{"compound": "Na2MnSnSe4", "space_group": "I-4", "method": "HSE06", "calculated widest gap near the Fermi level [eV]": 2.346, "calculated gap between filled and empty levels [eV]": 2.346, "largest spin moment on one atom [μB]": 4.498}
{"compound": "Zr4TiC5(1 1 0) surface", "space_group": "I4/mmm", "system": "9.2 Å film", "method": "HISS", "calculated band gap [eV]": 0.00}
{"compound": "Zr2SeTe3", "system": "Sb-for-Zr substitution (next to 6 Te) in a sheet, 1 in 12", "method": "HSE06", "work function [eV]": 5.41}
{"compound": "Sc12Ir2Te3Se", "space_group": "P-6", "method": "BEEF-vdW", "formation energy [eV per atom]": -0.81}
{"compound": "BaIrGa2", "space_group": "P63/mmc", "system": "Zn substituting for Ga, 1 in 16", "method": "r2SCAN", "substitution energy [eV]": 0.54}
{"compound": "InSnBr3", "space_group": "R-3", "method": "PBEsol", "remark": "without LO-TO splitting", "highest zone-center phonon [cm⁻¹]": 143}
{"compound": "Cs2Pt2NiSe4", "space_group": "Fmmm", "method": "SG4", "calculated widest gap near the Fermi level [eV]": 0.721, "calculated gap between filled and empty levels [eV]": 0.721}
{"compound": "LuCuPbSe3", "space_group": "Cmcm", "method": "PBEsol", "lattice constant a [Å]": 3.959, "lattice constant b [Å]": 13.36, "lattice constant c [Å]": 10.26, "density [g/cm³]": 8.358, "mean distance to the nearest neighbour [Å]": 2.602, "mean distance from Pb to its 6 nearest neighbours [Å]": 3.098, "observed": "LuCuPbSe3 (orthorhombic): density 8.09 g/cm³ (calculated from X-ray cell)"}
{"compound": "ScFeAl2", "space_group": "P4/mmm", "method": "PBEsol", "remark": "doubtful: it relaxed to a cell whose proportions differ from the given one's by over 8%", "density of states within about 0.2 eV of the Fermi level [states/eV per atom]": 0.833, "mean Fermi velocity [10⁵ m/s]": 2.856, "spin polarisation near the Fermi level [%]": 18.57, "shear modulus (Hill average) [GPa]": 76.98, "Young's modulus (Hill average) [GPa]": 189.6, "elastic constant C11 [GPa]": 194.4}
{"compound": "RhCo4(1 1 0) surface", "space_group": "I4/mmm", "system": "7.2 Å film", "method": "PBEsol", "work function [eV]": 4.84}
{"compound": "Mn2Pt5Zn", "system": "(100)-oriented film, about 8 Å thick ({110} on the underlying cubic axes), with V for the outermost Mn", "method": "HSE06", "calculated band gap [eV]": 0.00}
{"compound": "W3Mo2S7Se3", "space_group": "Cm", "system": "freestanding sheet, 2 layers", "method": "HISS+SOC", "calculated smallest direct gap [eV]": 1.379, "hole mass (harmonic mean over directions) [m_e]": 0.341}
{"compound": "LuSb5TeO12", "space_group": "P1", "method": "SOGGA11", "electron effective mass [electron masses]": 1.67}
{"compound": "Sr2Pd5Au5", "space_group": "Pmmm", "method": "r2SCAN+SOC", "density of states within about 0.4 eV of the Fermi level [states/eV per atom]": 0.438}
{"compound": "VO (vanadium(II) oxide)", "system": "(11-20)-oriented film, about 9 Å thick, with Se for the outermost O", "method": "LDA", "work function [eV]": 4.41}
{"compound": "MnSn4Te4Se", "space_group": "I4", "method": "HSE06", "magnetic moment [μB per atom]": 0.50}